Computed values

At the r²SCAN+rVV10 level, SnZnRb<sub>2</sub>Br<sub>6</sub> [#148] shows a m<sub>h</sub>* (ab plane) of 0.67 m_e and an effective hole mass along the crystallographic c axis of 0.70 m_e.